First-principles data

O vacancy with Mg in place of Hf beside it near the interface of amorphous HfO2 on amorphous In2O3, 0.0 Å into the amorphous HfO2 from interface 1 by r²SCAN (remark: one site in one model; a metastable level in HSE06; the same calculation in HSE06 missed its lab check) -> ε(+2/+1) − E_VBM, a-In2O3 0.60 eV, ε(+1/0) − E_VBM, a-In2O3 0.40 eV